Computed values

According to HSE06 hybrid DFT, a defect pair of an indium substitutional on zinc and a silver substitutional on zinc in wurtzite zinc oxide (space group #186) (charge +1, spin 1/2, about C1 symmetry, nucleus: Zn with 4 O at 1.96 to 1.99 Å, 3.06 Å from the atom with the most spin) (remark: the isotropic part lacks core polarization) has a principal ⁶⁷Zn hyperfine value (smallest in size) of -4.32 MHz, a principal ⁶⁷Zn hyperfine value (middle in size) of -6.33 MHz and a principal ⁶⁷Zn hyperfine value (largest in size) of -6.80 MHz.